r²SCAN+rVV10 run on monoclinic CuNi2Te3 (P21/m) finished: reflectivity (450 nm) = 37 %, reflectivity (550 nm) = 48 %, reflectivity (633 nm) = 53 %, reflectivity (650 nm) = 55 %
r2SCAN meta-GGA run on L21 ScCu2Ga finished: reflectivity (450 nm) = 43 %, reflectivity (550 nm) = 47 %, reflectivity (633 nm) = 51 %, reflectivity (650 nm) = 52 %
r2SCAN meta-GGA run on cubic HfCoRhAl (F-43m) finished: reflectivity (450 nm) = 44 %, reflectivity (550 nm) = 45 %, reflectivity (633 nm) = 44 %, reflectivity (650 nm) = 44 %
r2SCAN meta-GGA run on CuAl7 (Fm-3m) finished: reflectivity (450 nm) = 85 %, reflectivity (550 nm) = 84 %, reflectivity (633 nm) = 82 %, reflectivity (650 nm) = 82 %